film of SnO₂(100) on hexagonal MoTe₂(0001)
functional: r2SCAN+rVV10 with HSE06 band edges
valence offset (film less substrate): -3.33 eV
conduction offset (film less substrate): -1.69 eV

Fm-3m Cu(100) on Pmc21 AlInN2(100) [wurtzite (11-20)]
functional: r2SCAN+rVV10 with HSE06 band edges
remark: this method failed a lab check: a barrier's change between two metals on one substrate
electron barrier: 0.846 eV
hole barrier: 1.67 eV

film of TlBr(110) on CuInS₂(110)
functional: r2SCAN+rVV10 with HSE06 band edges
valence offset (film less substrate): -0.801 eV
conduction offset (film less substrate): -0.139 eV

Cu(110) on a NbO₂(100) substrate
functional: r2SCAN+rVV10 with HSE06 band edges
remark: this method failed a lab check: a barrier's change between two metals on one substrate
electron barrier: 0.580 eV
hole barrier: 0.937 eV

Eu in contact with ZnTe(110)
functional: r2SCAN with HSE06 band edges
remark: this method failed a lab check: a barrier's change between two contacts on one III–V crystal; this method failed a lab check: a barrier's change between two nitrides or other such compounds on Si or Ge
electron barrier: 0.731 eV
hole barrier: 1.23 eV

GdGaO₃(110) with a hexagonal MoS₂(0001) overlayer
functional: r2SCAN+rVV10
work of separation: 0.406 J/m²
shortest distance across: 2.85 Å
interface dipole: -0.164 eV

Ni₃FeSe₄ (P3̄m1)
functional: r2SCAN
net moment: 0.3 μB per atom

YScO₃–KTaO₃ heterointerface on KNbO₃(001)
functional: a dielectric-dependent hybrid with spin–orbit coupling
hole barrier from the first layer into the second: 0.0258 eV
calculated first layer's gap: 6.51 eV
calculated second layer's gap: 3.76 eV

Sr₂ZnN₂(001) with a SnTe(100) overlayer
functional: r2SCAN+rVV10
work of separation: 0.797 J/m²
shortest distance across: 2.08 Å
interface dipole: 2.12 eV

Pb on InAlP2(110)
functional: r2SCAN with HSE06 band edges
remark: this method failed a lab check: a barrier's change between two contacts on one III–V crystal; this method failed a lab check: a barrier's change between two nitrides or other such compounds on Si or Ge
electron barrier: 1.29 eV
hole barrier: 0.947 eV

hexagonal GaN(112̄0) with a CaTiO₃(010) overlayer
functional: r2SCAN+rVV10
work of separation: 2.42 J/m²
shortest distance across: 1.93 Å
interface dipole: -0.180 eV

F-43m ZnS(110) on F-43m BN(110)
functional: r2SCAN+rVV10 with HSE06 band edges
valence offset (film less substrate): 0.862 eV
conduction offset (film less substrate): -1.53 eV